- C18H12Br4 (P-1), +2.4% biaxial strain in the (001) plane, other dimensions held: HSE06+D3 nearest-neighbor distance averaged over all atoms 1.233 angstrom, shortest H–neighbor distance in the first coordination shell 1.081 angstrom, longest H bond length in the first coordination shell 1.088 angstrom
- monoclinic MnRuCl6 (C2/m), keeping the MnRuBr6 lattice: r2SCAN+rVV10 nearest-neighbor distance averaged over all atoms 2.365 angstrom, average Cl-site bond length (2 nearest neighbors) 2.502 angstrom
- orthorhombic Ga7P3AsSb3 (Imm2), keeping the In7P3AsSb3 lattice: GGA-PBEsol (remark: doubtful: the cells may differ in a second way, such as a distortion that only some of them made, so their differences needn't come from the stated change) nearest-neighbor distance averaged over all atoms 2.638 angstrom, average Ga-site bond length (6 nearest neighbors) 2.893 angstrom
- Ta2Hf5 (C2/m), on the lattice of Ta2Nb5: r2SCAN meta-GGA nearest-neighbor distance averaged over all atoms 2.723 angstrom, average first-shell bond length around the Hf site 2.995 angstrom
- orthorhombic Ta7V (Pmmm), +1.6% equibiaxial strain in (100), other strain components zero: r2SCAN meta-GGA nearest-neighbor distance averaged over all atoms 2.820 angstrom, shortest V–neighbor distance in the first coordination shell 2.761 angstrom, longest V bond length in the first coordination shell 2.870 angstrom
- monoclinic Fe2IrRh3Pt3 (Cm), +1.5% equibiaxial strain in (010), other strain components zero: GGA-PBEsol (remark: not the ground state) nearest-neighbor distance averaged over all atoms 2.674 angstrom, shortest Rh–neighbor distance in the first coordination shell 2.656 angstrom, longest Rh bond length in the first coordination shell 2.772 angstrom
- wolframite-type ScTaO4 (P2/c), +2.4% uniaxial strain along [010], other dimensions held: HSE06 hybrid DFT nearest-neighbor distance averaged over all atoms 1.960 angstrom, shortest Ta–neighbor distance in the first coordination shell 1.897 angstrom, longest Ta bond length in the first coordination shell 2.145 angstrom
- eta-UO3, strained +3.6% in shear between [100] and [010]: r2SCAN meta-GGA (remark: doubtful: two programs disagree under PBEsol) nearest-neighbor distance averaged over all atoms 1.933 angstrom, shortest U–neighbor distance in the first coordination shell 1.836 angstrom, longest U bond length in the first coordination shell 1.870 angstrom
- monoclinic Ca2BiSbO6 (C2/m), keeping the Ba2BiSbO6 lattice: GGA-PBEsol nearest-neighbor distance averaged over all atoms 2.170 angstrom, average Ca-site bond length (12 nearest neighbors) 3.042 angstrom
- orthorhombic TiPtGe2 (Pmc2_1), ε = +3% along [010], all other strain components zero: GGA-PBEsol nearest-neighbor distance averaged over all atoms 2.563 angstrom, shortest Ge–neighbor distance in the first coordination shell 2.513 angstrom, longest Ge bond length in the first coordination shell 2.893 angstrom
- monoclinic FrAgSnCl2F4 (C2), +1.6% equibiaxial strain in (001), other strain components zero: HSE06 hybrid DFT nearest-neighbor distance averaged over all atoms 2.281 angstrom, shortest Cl–neighbor distance in the first coordination shell 2.451 angstrom, longest Cl bond length in the first coordination shell 2.651 angstrom
- monoclinic Pb3O4 (P2_1/c), keeping the Sn3O4 lattice: rVV10 nearest-neighbor distance averaged over all atoms 2.204 angstrom, average first-shell bond length around the Pb site 2.228 angstrom
- Ni4Cu2InGa (I4/mmm), on the lattice of Pt4Cu2InGa: r2SCAN meta-GGA nearest-neighbor distance averaged over all atoms 2.720 angstrom, average Ni-site bond length (12 nearest neighbors) 2.758 angstrom
- orthorhombic InAl3P3Sb (Pmm2), ε = +2% along [001], all other strain components zero: r2SCAN meta-GGA nearest-neighbor distance averaged over all atoms 2.464 angstrom, shortest Al–neighbor distance in the first coordination shell 2.414 angstrom, longest Al bond length in the first coordination shell 2.629 angstrom
- CoPd3Sn4 (P-3m1), on the lattice of CoCu3Sn4: r2SCAN meta-GGA nearest-neighbor distance averaged over all atoms 2.571 angstrom, average Pd-site bond length (8 nearest neighbors) 2.664 angstrom
- trigonal In4GaAlN6 (P3), strained +4.5% in shear between [11-20] and [1-100]: r2SCAN meta-GGA nearest-neighbor distance averaged over all atoms 2.006 angstrom, shortest Al–neighbor distance in the first coordination shell 1.873 angstrom, longest Al bond length in the first coordination shell 1.950 angstrom
- tetragonal SnO2 (I4/m), keeping the PbO2 lattice: r2SCAN meta-GGA nearest-neighbor distance averaged over all atoms 2.123 angstrom, average Sn-site bond length (6 nearest neighbors) 2.159 angstrom
- SnGe4S3Te2 (R3m), +2.4% biaxial strain in the (0001) plane, other dimensions held: r2SCAN meta-GGA nearest-neighbor distance averaged over all atoms 2.706 angstrom, shortest S–neighbor distance in the first coordination shell 2.603 angstrom, longest S bond length in the first coordination shell 3.190 angstrom
- trigonal IrNi3Ag6Al2 (P3m1), keeping the IrNi3Cu6Al2 lattice: r2SCAN meta-GGA nearest-neighbor distance averaged over all atoms 2.408 angstrom, average first-shell bond length around the Ag site 2.634 angstrom
- rhombohedral Hg7Se5Te2 (R3m), keeping the Cd7Se5Te2 lattice: r2SCAN meta-GGA nearest-neighbor distance averaged over all atoms 2.681 angstrom, average Hg-site bond length (4 nearest neighbors) 2.712 angstrom
- hexagonal WTiS2Se2 (P-6m2), +2.4% equibiaxial strain in (0001), other strain components zero: r2SCAN+D3(BJ) nearest-neighbor distance averaged over all atoms 2.503 angstrom, shortest Ti–neighbor distance in the first coordination shell 2.457 angstrom, longest Ti bond length in the first coordination shell 2.457 angstrom
- PbSnSe2 (Amm2), +2% uniaxial strain along [010], other dimensions held: r2SCAN+rVV10 nearest-neighbor distance averaged over all atoms 2.755 angstrom, shortest Pb–neighbor distance in the first coordination shell 2.848 angstrom, longest Pb bond length in the first coordination shell 3.081 angstrom
- tetragonal HfTa2Ge2 (P4/mbm), ε = +2% along [110], all other strain components zero: r2SCAN meta-GGA nearest-neighbor distance averaged over all atoms 2.663 angstrom, shortest Ta–neighbor distance in the first coordination shell 2.661 angstrom, longest Ta bond length in the first coordination shell 2.755 angstrom
- monoclinic Rb2HfCl4Br2 (C2/m), keeping the Cs2HfCl4Br2 lattice: HSE06 hybrid DFT nearest-neighbor distance averaged over all atoms 2.734 angstrom, average Rb-site bond length (12 nearest neighbors) 3.848 angstrom